Computed values

tetragonal Sb₄AlP₄As [#119] by r²SCAN -> density of states within about 0.2 eV of the Fermi level 0.329 states/eV per atom
orthorhombic Sr₂Mg₂HfScPd₄ [#21] by GGA-PBEsol -> density of states within about 0.2 eV of the Fermi level 0.579 states/eV per atom, shear modulus (Hill average) 23.23 GPa, Young's modulus (Hill average) 62.74 GPa, Poisson's ratio (Hill average) 0.350, longitudinal speed of sound in a polycrystal 3.934 km/s, transverse speed of sound in a polycrystal 1.890 km/s
orthorhombic La₃YBi₄ [#65], shear strain of +6.75% between the [100] and [001] directions by AM05 -> density of states within about 0.2 eV of the Fermi level 0.149 states/eV per atom
cubic tin [#223] by r²SCAN -> density of states within about 0.2 eV of the Fermi level 0.574 states/eV per atom
tetragonal MgFeO₂ [#123] by r²SCAN (remark: doubtful: the run may have ended in a false, metastable or unconverged electronic or spin state) -> density of states within about 0.2 eV of the Fermi level 0.533 states/eV per atom, mean Fermi velocity 2.298 10⁵ m/s, spin polarisation near the Fermi level -100 %, largest spin moment on one atom 3.583 μB
Nb [Im-3m] by MS2 -> density of states within about 0.2 eV of the Fermi level 1.556 states/eV per atom, mean Fermi velocity 5.482 10⁵ m/s
AgZr4InC2 [P-6m2] by r²SCAN -> density of states within about 0.2 eV of the Fermi level 0.605 states/eV per atom
rhombohedral BaPdInSn [#160] by r²SCAN -> density of states within about 0.2 eV of the Fermi level 0.485 states/eV per atom, mean Fermi velocity 5.576 10⁵ m/s, Drude plasma energy (mean over directions) 4.111 eV, Drude plasma energy (in the basal plane) 4.470 eV, Drude plasma energy (along c) 3.276 eV, resistivity times mean free path, ρλ (mean over directions) 19.36 10⁻¹⁶ Ω m²
TaPt5 [Cmmm] by HSE06 -> density of states within about 0.2 eV of the Fermi level 0.557 states/eV per atom
LaRh2Si2N [I4/mmm], +1.5% biaxial strain in the (100) plane by rev-vdW-DF2 -> density of states within about 0.2 eV of the Fermi level 0.387 states/eV per atom
rhombohedral titanium(III) sulfide [#166] by rVV10 (remark: doubtful: it relaxed to a cell whose proportions differ from the given one's by over 8%) -> density of states within about 0.2 eV of the Fermi level 0.579 states/eV per atom
tetragonal LaFe₂Ga₂ [#139] by GGA-PBEsol -> density of states within about 0.2 eV of the Fermi level 0.655 states/eV per atom, spin polarisation near the Fermi level -10.15 %, largest spin moment on one atom 1.974 μB
tetragonal Mo₃Al₂Cu₃ [#115] by GGA-PBEsol -> density of states within about 0.2 eV of the Fermi level 0.611 states/eV per atom
rhombohedral Pt₂NiAl₃ [#160], -0.5% (112̄0) biaxial strain by r²SCAN -> density of states within about 0.2 eV of the Fermi level 0.457 states/eV per atom, energy relative to the unstrained cell 0.329 meV/atom, mean in-plane stress, positive in tension -0.615 GPa
LaAu3Cu2 [P6/mmm] by HSE06 -> density of states within about 0.2 eV of the Fermi level 0.525 states/eV per atom
hexagonal PtCd₅ [#187] by GGA-PBEsol -> density of states within about 0.2 eV of the Fermi level 0.327 states/eV per atom, Drude plasma energy (mean over directions) 6.490 eV, Drude plasma energy (in the basal plane) 6.078 eV, Drude plasma energy (along c) 7.245 eV, resistivity times mean free path, ρλ (mean over directions) 12.29 10⁻¹⁶ Ω m², resistivity times mean free path, ρλ (in the basal plane) 12.28 10⁻¹⁶ Ω m²
tetragonal Sc₄RhPd₃ [#123] by WC (remark: doubtful) -> density of states within about 0.2 eV of the Fermi level 0.596 states/eV per atom
Heusler MnCo2Sb [Fm-3m] by optB86b-vdW -> density of states within about 0.2 eV of the Fermi level 0.679 states/eV per atom, mean Fermi velocity 2.830 10⁵ m/s, spin polarisation near the Fermi level -34.64 %, largest spin moment on one atom 3.431 μB
orthorhombic BaCaAu₄Si₄ [#65] by LDA -> density of states within about 0.2 eV of the Fermi level 0.355 states/eV per atom
tetragonal NiPdZn₂As₂ [#115], uniaxially strained by -0.75% along [100] by HSE06 -> density of states within about 0.2 eV of the Fermi level 0.217 states/eV per atom, energy relative to the unstrained cell 0.230 meV/atom, uniaxial stress, positive in tension -0.558 GPa
titanium nitride, (111)-plane biaxial strain: +2.4%, cell clamped out of plane by LAK -> density of states within about 0.2 eV of the Fermi level 0.460 states/eV per atom, mean Fermi velocity 6.602 10⁵ m/s, energy relative to the unstrained cell 25.11 meV/atom, mean in-plane stress, positive in tension 15.34 GPa
orthorhombic WAlS₄ [#65], shear strain of +1.8% between the [100] and [001] directions by r²SCAN -> density of states within about 0.2 eV of the Fermi level 0.569 states/eV per atom, energy relative to the unstrained cell 1.319 meV/atom, shear stress 1.230 GPa
tetragonal CuPO₂ [#122] by optB88-vdW -> density of states within about 0.2 eV of the Fermi level 0.330 states/eV per atom
V2Mn [I4/mmm], -1.5% biaxial strain in the (110) plane by r²SCAN -> density of states within about 0.2 eV of the Fermi level 0.461 states/eV per atom, mean Fermi velocity 5.236 10⁵ m/s, energy relative to the unstrained cell 6.488 meV/atom, mean in-plane stress, positive in tension -5.922 GPa
rhombohedral InB₄P₃As₂ [#160], at a pressure of 6 GPa by LDA -> density of states within about 0.2 eV of the Fermi level 0.161 states/eV per atom
Y2NS [P63/mmc], on the lattice of Sc2NS by GGA-PBEsol -> density of states within about 0.2 eV of the Fermi level 0.290 states/eV per atom
trigonal TiWVC₃ [#156], +1% (101̄0) biaxial strain by rev-vdW-DF2 -> density of states within about 0.2 eV of the Fermi level 0.489 states/eV per atom
rhombohedral La₂PtAu [#166] by WC -> density of states within about 0.2 eV of the Fermi level 0.581 states/eV per atom, mean Fermi velocity 5.031 10⁵ m/s
cubic Mg₃Ca [#225], at the lattice parameters of Mg₃La by vdW-DF -> density of states within about 0.2 eV of the Fermi level 0.600 states/eV per atom, mean Fermi velocity 6.608 10⁵ m/s
cubic Cr₂Ir [#227] by GGA-PBEsol -> density of states within about 0.2 eV of the Fermi level 0.729 states/eV per atom
orthorhombic Mo₂Ru₃Ag₂Rh [#38] by HSE06 -> density of states within about 0.2 eV of the Fermi level 0.481 states/eV per atom
trigonal NbVW [#164], shear strain of +5.4% between the [0001] and [11̄00] directions by GGA-PBEsol -> density of states within about 0.2 eV of the Fermi level 1.043 states/eV per atom, energy relative to the unstrained cell 8.886 meV/atom, shear stress 3.869 GPa